Compound  Space group  Functional  Remark  Energy of mixing from In4GaSb5 and In4AlSb5 in the Imm2 structure [meV/atom]
In8AlGaSb10  No. 8  r²SCAN+D4  doubtful: it includes the strain energy of another functional's geometry  0.194